Computed values

SCAN0 run on orthorhombic Li₂SnTe₃ (lithium tin telluride) (space group Imm2, #44) finished: calculated energy gap = 2.0 eV
r2SCAN meta-GGA run on monoclinic Mg₂TeO₅ (space group C2/c, #15) finished: V/N = 11 Å³/atom